First-principles data

Vashishta (force field) predicts that 3C-SiC (F-43m, no. 216) (+2% uniaxial strain along [110], other dimensions held) has an energy relative to the unstrained structure of 4.985 meV per atom and a uniaxial normal stress (compression negative) of 7.543 GPa.
MACE-MPA-0 (machine-learned potential) gives rock-salt ScSb (Fm-3m) (-0.5% biaxial strain in the (110) plane) an energy relative to the unstrained structure of 0.514 meV per atom and a mean biaxial stress (tension positive) of -0.652 GPa.
PBE+D3(BJ) predicts that cubic AlAs (-2.25% biaxial strain in the (001) plane) has an energy relative to the unstrained structure of 8.268 meV per atom and a mean biaxial stress (tension positive) of -2.631 GPa.
PBEsol gives hexagonal ZnTe (P6_3mc, no. 186) (-2.4% biaxial strain in the (0001) plane) an energy relative to the unstrained structure of 11.60 meV per atom and a mean biaxial stress (tension positive) of -2.767 GPa.